Calculated properties

According to DFT-r2SCAN, a neutral native lanthanum interstitial (La_i) in strontium lanthanum niobium nitride (Sr2LaNbN4) in Pmn2_1, #31 (simulation box of 32 atoms) (remark: doubtful) has a total spin moment per cell of 2.984 μB.
At the MACE-MPA-0+D3(BJ) (machine-learned potential) level, Si substituting for Al (site 2 of 3) in Ga5Al3Sb8 in Cm (1 in 6) shows a substitution energy E_sub of 0.86 eV.
At the DFT-r2SCAN level, the (100) surface plane of Zr4PtCu intermetallic in I422, #97 (10.0 Å thick layer) shows a work function of 3.24 eV.
At the MGGAC level, W2GeSi3 in Immm, #71 shows a calculated E_gap of 0.00 eV.
At the r2SCAN+D3(BJ) level, the (101) surface of AgSn in I4/m (8.9 Å film) shows a work function of 4.32 eV.
At the DFT-HSE06 level, a neutral vacancy on the nickel sublattice (VNi) (8-fold site) in SrY2Ni4Ga2 intermetallic in C2/m, #12 (simulation box of 27 atoms) shows a density of electronic states g(E) within roughly 0.4 eV on either side of the Fermi level of 0.505 states/eV per atom.
According to DFT-r2SCAN, the (100) surface of GdFe2B2 in I4/mmm (3.6 Å film) has a work function of 2.90 eV.
According to DFT-r2SCAN, a neutral vacancy on the silver sublattice (VAg) (site 2 of 2) in TiAg3Zn12 intermetallic in P4/mmm, #123 (32-atom supercell, referenced to the pure elements) has a defect formation enthalpy ΔH_f of 0.69 eV.
At the DFT (LDA) level, a neutral Mg vacancy in MgRuO4 in Pnc2 (24-atom cell, from the pure elements) (remark: doubtful: it includes the strain energy of another functional's geometry) shows a defect formation enthalpy ΔH_f of 7.02 eV.
According to r2SCAN+SOC, the (100) surface of CaMg2Ir in Cmcm (10.6 Å film) has a calculated E_gap of 0.00 eV.
At the rSCAN level, a sulfur-on-oxygen substitution (SO) (2-fold site) in indium titanium oxide (In2Ti2O7) in C2/m, #12 (substituted fraction x = 1/21) shows a calculated width of the largest electronic gap close to E_F of 2.835 eV and a calculated highest occupied to lowest unoccupied eigenvalue gap of 2.835 eV.
At the rVV10 level, an antimony-on-tellurium substitution (SbTe) in TaPt2Se5Te in Cm, #8 (substituted fraction x = 1/6) shows a substitution energy E_sub of 0.51 eV.
At the DFT-r2SCAN level, the (101) surface plane of WNi3Zn2 intermetallic in P4/mmm, #123 (7.7 Å thick layer) shows an average nearest-neighbor distance of 2.462 Å, a z_max − z_min of the slab's atomic positions of 6.863 Å and a shortest interatomic distance d_min of 2.425 Å.
At the GAM level, the (110) surface plane of strontium yttrium oxide (SrYO) in C2/m, #12 (7.8 Å thick layer) shows a work function of 2.59 eV.
According to DFT-HSE06, a neutral O vacancy (site 3 of 3) in Mn4SnO8 in C2/m (26-atom cell) (remark: not the ground state) has a calculated width of the largest electronic gap close to E_F of 1.610 eV, a calculated highest occupied to lowest unoccupied eigenvalue gap of 1.610 eV, a total spin moment per cell of 32 μB and a highest spin moment of any atom of 4.373 μB.
At the r2SCAN+D3(BJ)-ATM+SOC level, Pt24HfIn15 intermetallic in P-6m2, #187 shows a density of electronic states g(E) within roughly 0.4 eV on either side of the Fermi level of 0.257 states/eV per atom.